Calculated properties

Compound	Symmetry	Method	Remark	Formation energy [eV/atom]
Ca₂GaSbO₆	I4/m	DFT-PBEsol	-	-2.29
CdMnS₂	Pmm2	MACE-MPA-0 (machine-learned potential)	not the ground state	-0.60
Tl₂H₂IBr₃	Fmm2	DFT-PBEsol	-	-0.61
Ba₂Bi₂O₅	P4/mmm	MACE-MPA-0 (machine-learned potential)	-	-1.99
KYSeTe	R3m	DFT-PBEsol	-	-1.57
Be₂GeSiAs₄	I4̄	DFT-r2SCAN	-	-0.28
Ti₆MoAlC₄	P6̄m2	DFT-PBEsol	-	-0.71
In₄Bi₃Se	I4̄2m	r²SCAN+SOC	-	-0.14
CdGaAsS	R3m	DFT-r2SCAN	-	-0.62
Zr₂NbMo₃	R3̄m	DFT (LDA)	-	-0.10
HfZr₃Ti₂N₆	P3̄m1	PET-OMat-S (machine-learned potential)	-	-1.77
B4AsP3	P-43m	DFT-PBEsol	-	-0.32
CdHgSTe	R3m	DFT-HSE06	-	-0.44
CaAu₂P	Cm	TM	-	-0.48
Ti3MoCN3	Pmm2	TM	doubtful: it includes the strain energy of another functional's geometry	-1.31
LiAlCl4	I-4	DFT-PBEsol	-	-1.69
Be₂Si₂BiSb₃	C2	rev-vdW-DF2	doubtful: it includes the strain energy of another functional's geometry	0.16
Na₂CdZn₃AlGaS₈	P1	DFT-PBEsol	-	-0.91
In₅AlN₄As₂	P3m1	DFT-PBEsol	-	-0.02
Li₂ZnI₄	Cmmm	PET-OMAD-S+D3(BJ) (machine-learned potential)	-	-1.21
WTaSi₂C₄	P3m1	rev-vdW-DF2	doubtful: it includes the strain energy of another functional's geometry	0.10
Ti₂TaRh	P4/mmm	MS1	-	-0.47
Y₃Ni₂CuAl₃	P6̄2m	r²SCAN+rVV10	-	-0.56
Ti3MoWAl	I4/mmm	DFT-PBEsol	-	-0.20